Within r2SCAN, Ge32 Sb1 Se31 (Pm-3m) is found to have a magnetic moment of 0.0 μB per atom.
Within r2SCAN, Ru2 Y1 (P63/mmc) is found to have an energy of the cheapest swap of two unlike atoms of 3.15 eV.